{"formula": "rhombohedral GdGe₂₆Si₂₆Bi", "sg": "R3m", "xc": "DFT-r2SCAN", "net spin moment [μB per atom]": 0.00}
{"formula": "tetragonal K₂SrNi₄Ge₄", "sg": "I4/mmm", "xc": "r²SCAN+rVV10", "volume per atom [A^3/atom]": 20.6}
{"formula": "tetragonal GaRhTeO₆", "sg": "P4₂nm", "xc": "DFT-r2SCAN", "volumetric mass density [g cm⁻³]": 6.87, "energy above the convex hull of competing phases [meV/atom]": -8, "E_coh per atom [eV/atom]": 4.41}
{"formula": "Cu16Be7SnGeSi7Te32", "sg": "P-42m", "xc": "HSEsol", "net spin moment [μB per atom]": 0.00}
{"formula": "tetragonal CdZnGeSiN₄", "sg": "I-4", "xc": "DFT-HSE06", "calculated minimum direct band gap [eV]": 3.42}
{"formula": "orthorhombic K₂Ba₉Sn₃O₄", "sg": "Cmmm", "xc": "r²SCAN+rVV10", "calculated VBM–CBM gap [eV]": 0.00}
{"formula": "HoPdSb", "sg": "F-43m", "xc": "r²SCANh", "remark": "4f levels left out", "calculated VBM–CBM gap [eV]": 0.59}
{"formula": "(001)-oriented monoclinic NaCa₁₂Sn₄SbTe₁₈ surface", "sg": "Cm", "xc": "DFT-r2SCAN", "surface energy γ [J/m2]": 0.30}
{"formula": "rhombohedral Ga₅Al₃GeO₁₄", "sg": "R3", "xc": "DD-r²SCANH with spin-orbit coupling", "calculated VBM–CBM gap [eV]": 6.67}
{"formula": "monoclinic LiAg₂P₃S₉", "sg": "C2/m", "xc": "r²SCAN+rVV10", "volumetric mass density [g cm⁻³]": 3.21, "energy above the convex hull of competing phases [meV/atom]": 6, "E_coh per atom [eV/atom]": 3.47}
{"formula": "CuNiMnO4", "sg": "P4122", "xc": "r²SCAN+U", "maximum local magnetic moment [μ_B]": 2.71, "μ_0M_s [T]": 0.66, "ferromagnetic stabilization energy relative to the lowest competing magnetic order [meV per magnetic atom]": 16}
{"formula": "tetragonal MgPt₄P", "sg": "P4/mmm", "xc": "DFT-r2SCAN", "compression modulus [GPa]": 143}
{"formula": "rhombohedral BiTi₆S₁₃Cl", "sg": "R3", "xc": "optB88-vdW", "net spin moment [μB per atom]": 0.00}
{"formula": "(010)-oriented orthorhombic Sr₂LuCu₄O₈ surface", "sg": "Cmmm", "xc": "RPBE", "RPBE adsorption energy of O [eV]": 2.46}
{"formula": "tetragonal La₂CdO₂Se₂", "sg": "P4₂/nmc", "xc": "DFT-r2SCAN", "shear elastic modulus [GPa]": 35, "E [GPa]": 91}
{"formula": "orthorhombic Tb₂MnSe₄", "sg": "Pnma", "case": "neutral Tb vacancy", "xc": "DFT-r2SCAN", "remark": "4f moments left out", "ΔM_tot per vacancy [μ_B]": 0.15}
{"formula": "orthorhombic NaTaWSi₄As₂P₆", "sg": "Pmma", "xc": "DFT-r2SCAN", "volumetric mass density [g cm⁻³]": 4.62, "energy above the convex hull of competing phases [meV/atom]": 25, "E_coh per atom [eV/atom]": 4.49}
{"formula": "Y2RuIr3", "sg": "R-3m", "xc": "DFT-r2SCAN", "shear elastic modulus [GPa]": 76, "E [GPa]": 204}
{"formula": "Th6Zn3Ga2Al2Si7", "sg": "P3m1", "xc": "DFT-r2SCAN", "shear elastic modulus [GPa]": 58, "E [GPa]": 146}
{"formula": "(10-17)-oriented rhombohedral Cd₄Ta₃SbO₁₄ surface", "sg": "R-3m", "xc": "DFT-r2SCAN", "surface energy γ [J/m2]": 1.48}
{"formula": "orthorhombic Sr₈Bi₁₂O₂₅", "sg": "Pmm2", "xc": "r²SCANh", "formation energy [eV/atom]": -1.92}
{"formula": "(011)-oriented orthorhombic Ti₆Ge₅ surface", "sg": "Ibam", "xc": "DFT-r2SCAN", "vacuum work function [eV]": 4.09}
{"formula": "rhombohedral Ni₃Rh₂Pt₄Ag₂", "sg": "R-3m", "xc": "DFT-r2SCAN", "volumetric mass density [g cm⁻³]": 14.57, "energy above the convex hull of competing phases [meV/atom]": 50, "E_coh per atom [eV/atom]": 4.88, "electronic density of states at the Fermi level N(E_F) [per eV per atom]": 0.79}
{"formula": "tetragonal Cs₁₀Ge₄Te₃", "sg": "P-42m", "xc": "r²SCAN+rVV10", "formation energy [eV/atom]": -0.78}
{"formula": "CsSr3Ni8Ge2As6", "sg": "P4/mmm", "xc": "DFT-r2SCAN", "formation energy [eV/atom]": -0.60}
{"formula": "MgWN2", "sg": "P-6m2", "case": "(0001) surface", "xc": "DFT-r2SCAN", "surface energy γ [J/m2]": 2.10}
{"formula": "tetragonal CuAlSnS₄", "sg": "I-4", "xc": "DFT-r2SCAN", "net spin moment [μB per atom]": 0.00}
{"formula": "tetragonal LiInSe₂", "sg": "I4₁/amd", "xc": "r²SCAN+rVV10", "net spin moment [μB per atom]": 0.00}
{"formula": "gasparite-(La) (LaAsO₄)", "xc": "DFT-r2SCAN", "compression modulus [GPa]": 106}
{"formula": "triclinic W₂Mo₇Se₅S₆₁", "sg": "P1", "xc": "HSE06+D3", "volume per atom [A^3/atom]": 23.7}
{"formula": "rhombohedral NiF₃", "sg": "R-3", "xc": "r²SCAN+U", "compression modulus [GPa]": 57}
{"formula": "orthorhombic TaGaSi", "sg": "Cmcm", "xc": "DFT-HSE06", "calculated VBM–CBM gap [eV]": 0.00}